## RuIr3 in Pm-3m
r²SCAN results
electric field gradient Vzz at Ir: 0.38 ×10²¹ V/m²
quadrupole asymmetry parameter for iridium: 0.00
magnitude of CQ(Ir): 7.58 MHz
highest nuclear quadrupole resonance frequency of iridium: 3.79 MHz

## ordered SnSe0.2S0.8 in C2/m, no. 12
HSE06 + spin-orbit coupling results
Seebeck coefficient along the most conductive principal axis at 900 K without doping: -11 μV/K
S (undoped, second-best conducting axis, 900 K): -14 μV/K

## MgO6OsSr in P312, no. 149
r²SCAN results
electric field gradient Vzz at Os: -0.76 ×10²¹ V/m²
quadrupole asymmetry parameter for osmium: 0.00
magnitude of CQ(Os): 15.8 MHz
highest nuclear quadrupole resonance frequency of osmium: 7.90 MHz

## AgTcO4F in P-1
HSE06 results
theoretical lowest direct bandgap: 1.90 eV

## IrO6ScSr2 in C2/m, no. 12
r²SCAN results
spin-wave exchange stiffness D: 266 meV Å²
micromagnetic exchange stiffness: 1.7 pJ/m

## trirutile magnesium antimonate, hole carriers
r2SCAN + spin-orbit coupling results
Seebeck coefficient S at T = 300 K and doping concentration 1e+21 cm⁻³: 48 μV/K

## Bi2SiO5(100) [Cmc2_1] on a K2HgO2(001) [I4/mmm] substrate
r2SCAN+rVV10 with HSE06 band edges results
remark: this method missed its lab check
CBM of Bi2SiO5 relative to K2HgO2: -2.46 eV

## CaNiO3 in P6_3mc, no. 186, hole carriers
HSE06 + spin-orbit coupling results
maximum power factor per unit relaxation time (PF/τ) at 300 K: 6.4 ×10¹⁰ W/(m K² s)
maximum power factor per unit relaxation time (PF/τ) at 600 K: 29 ×10¹⁰ W/(m K² s)
maximum power factor per unit relaxation time (PF/τ) at 900 K: 49 ×10¹⁰ W/(m K² s)

## Cl5CoFr2 in I4mm, no. 107
r2SCAN+U+rVV10 results
electron DOS mass mde: 4.0 m0
conduction band effective density of states Nc at 300 K: 2e+20 cm⁻³
energy offset of the next same-spin conduction band: 4.77 eV
energy of the opposite-spin conduction band minimum above the CBM: 1.86 eV
effective mass (holes): 2.3 m0
hole DOS effective mass: 1.4 m0

## C8H5NiS5 in P2_1, no. 4
r2SCAN+rVV10 shifted to the HSE06 gap results
α_direct at λ = 589 nm: 25 per μm

## LaO3 in Cmcm, no. 63
HSE06 results
size of the largest magnetic moment inside any oxygen atomic sphere: 0.34 μB

## La2TiO5 in Pnma, Ti on La's site, site 4c at 0.1 0.25 0.22
HSE06 results
Ec − ε(0/−1): 0.43 eV

## F2O2Se2 in C2, no. 5
r2SCAN+rVV10 and r2SCAN results
e⁻ polaron eff. mass: 3.9 m0

## Cu3AsO4 in I-42m
HSE06 + spin-orbit coupling results
ni at 300 K: 1.9e+16 cm⁻³

## N3ScW in P2_1/m, no. 11, W-on-Sc antisite, Δμ from equilibrium with the host's decomposition products
r2SCAN with HSE06 band edges results
formation energy E_f of the defect with charge +1 for a Fermi level at the top of the valence band: -0.30 eV

## Cu2S2SeSn in Cmc2_1, no. 36
GW (G₀W₀@HSE06) results
theoretical band gap: 0.76 eV

## Si2N2O(100) [Cmc2_1]/InN(10-10) [P6_3mc]
r2SCAN+rVV10 results
ideal work of separation (W_sep): 2.34 J m⁻²
interfacial dipole energy: 0.66 eV

## SrLa2O4 in Fd-3m, Sr on La's site, in the growth that favours it most
r2SCAN with HSE06 band edges results
remark: further charges may be stable
ΔHf (EF = E_VBM + Eg/2): -0.45 eV

## GdO8P2Tl in I-4m2, no. 119
r2SCAN + spin-orbit coupling results
MAE per unit volume: 0.018 MJ/m³
magnetocrystalline energy: 0.017 meV per magnetic atom

## AlC2Zr3 MAX phase, hole carriers
HSE06 + spin-orbit coupling results
Seebeck coefficient S at T = 900 K and doping concentration 1e+18 cm⁻³: 13 μV/K
Seebeck coefficient S at T = 900 K and doping concentration 1e+19 cm⁻³: 13 μV/K
Seebeck coefficient S at T = 900 K and doping concentration 1e+20 cm⁻³: 14 μV/K
Seebeck coefficient S at T = 900 K and doping concentration 1e+21 cm⁻³: 15 μV/K

## AuCuPd in I4mm, no. 107, 197Au Mössbauer parameters
r²SCAN results
Mössbauer quadrupole splitting of gold: -0.07 mm/s
electric field gradient Vzz at Au: -0.70 ×10²¹ V/m²
quadrupole asymmetry parameter for gold: 0.00

## melt-quenched amorphous Zr29Y27Cu22Ti22
r²SCAN results
remark: a learned potential made the glass; the density missed its lab check
mean coordination by solid-angle shells: 12.050
mean bond length by solid-angle shells: 3.126 Å

## AgAuC4F12O12S4 in C2/c, no. 15
r2SCAN+rVV10 results
electric field gradient Vzz at Au: -12.3 ×10²¹ V/m²
quadrupole asymmetry parameter for gold: 0.48
magnitude of CQ(Au): 162 MHz
highest nuclear quadrupole resonance frequency of gold: 84.1 MHz

## Rb4CmF10 in P-1, no. 2
r²SCAN results
valence band effective density of states Nv at 300 K: 1.3e+21 cm⁻³
energy offset ΔE to the next same-spin valence band: 0.01 eV
depth of the opposite-spin valence-band top below the VBM: 0.29 eV

## dolomite-type barium titanium borate in R-3, no. 148, native Ti interstitial
HSE06 results
remark: The perfect crystal gains by a distortion that a defect or a carrier set off in another calculation, so it is probably unstable at 0 K, and these numbers are for the undistorted form
ε(+3/+2) − Ev: 3.21 eV
Ec − ε(+3/+2): 1.03 eV

## CoFe3Pd4 in C2/m, no. 12
r2SCAN + spin-orbit coupling results
orbital moment per Co atom for M ∥ [1 0 0.48]: 0.091 μB
orbital moment per Co atom for M ∥ [0.02 0 1]: 0.091 μB

## F2N4NbSr5 in Amm2, no. 38
r²SCAN results
net magnetic moment μ: 0.00 Bohr magnetons per atom

## O8Sn3Ti in Immm, no. 71, Cl substitutional on O, Wyckoff position 8m at (0.24, 0, 0.19), chemical-potential limit giving the lowest defect formation energy
r2SCAN with HSE06 band edges results
remark: further charges may be stable
formation energy E_f of the defect with charge +1 for a Fermi level at the top of the valence band: -0.56 eV

## As2Fe3O16 in P-1, no. 2
r2SCAN+U shifted to the HSE06 gap results
refractive index in the long-wavelength limit: 2.44
optical dielectric constant: 6.19
real refractive index (589 nm): 1.97
optical birefringence (λ → ∞): 1.093
birefringence at 589 nm: 0.314
threshold energy for direct absorption of 1 per micrometer: 1.13 eV

## I2O8RbV in P-1, no. 2
r²SCAN results
one-dimensional r.m.s. amplitude of vibration of rubidium atoms at 298 K: 0.151 angstrom
one-dimensional r.m.s. amplitude of vibration of vanadium atoms at 298 K: 0.110 angstrom
one-dimensional r.m.s. amplitude of vibration of iodine atoms at 298 K: 0.110 angstrom
one-dimensional r.m.s. amplitude of vibration of oxygen atoms at 298 K: 0.140 angstrom

## CrRh9VW in R3m, no. 160
r2SCAN + spin-orbit coupling results
MAE per unit volume: 0.17 MJ/m³
magnetocrystalline energy: 0.17 meV per magnetic atom

## CuS(0001) [P6_3/mmc]/MgPSe3(0001) [R-3]
r2SCAN+rVV10 results
remark: this method failed a lab check: work of separation
ideal work of separation (W_sep): 0.40 J m⁻²